BaCe$_{2}$ZnP$_{4}$ (#63) was studied in r²SCAN+rVV10, where its formation enthalpy equals -1.3 eV per atom.

ScIr2Zn (P4/mmm) was studied in r2SCAN, where its g(E$_{F}$) equals 0.56 per eV per atom.

La$_{4}$PtIn (#216) was studied in r2SCAN, where its mean net atomic charge of La from Bader analysis equals 0.86 e, its mean net atomic charge of Pt from Bader analysis equals -2.15 e and its mean net atomic charge of In from Bader analysis equals -1.25 e.

HoMo6Se8 (R-3) was studied in r2SCAN, where its λ$_{dip}$ (reflectance) equals 400 nm and its reflectivity at the bottom of the spectral dip equals 41 %.

Within r2SCAN, Hf$_{2}$Mn$_{3}$Si$_{4}$ (#14) is found to have a maximum spin moment within an atomic sphere of 2.96 μ_B and a ΔE (lowest non-altermagnetic order minus lowest altermagnetic order) of -67 meV per magnetic atom.

Within r2SCAN, Ti6CP2 (P-62m) is found to have a mean net atomic charge of Ti from Bader analysis of 1.04 e, a mean net atomic charge of C from Bader analysis of -2.09 e and a mean net atomic charge of P from Bader analysis of -2.08 e.

NiAs-type platinum monobismuthide was studied in r2SCAN, where its Pt 5d electron count per atom (filled states) equals 9.1, its occupied Pt 5d band centre relative to E$_{F}$ equals -3.37 eV, its Bi 6s electron count per atom (filled states) equals 1.9, its occupied Bi 6s band centre relative to E$_{F}$ equals -11.16 eV, its Bi 6p electron count per atom (filled states) equals 3.0 and its occupied Bi 6p band centre relative to E$_{F}$ equals -3.82 eV.

Within r²SCAN+U, Cr2(PO4)(P2O7) (C2/c) is found to have a stiffness matrix element C$_{44}$ of 89.6 GPa, a stiffness matrix element C$_{55}$ of 64.0 GPa, a stiffness matrix element C$_{66}$ of 43.2 GPa, a stiffness matrix element C$_{15}$ of -6.7 GPa, a stiffness matrix element C$_{25}$ of -8.2 GPa and a stiffness matrix element C$_{35}$ of -3.1 GPa.